DFT results

Fr6O2IBr (P-6m2) was studied in DFT-HSE06, where its V/N equals 43 A^3/atom.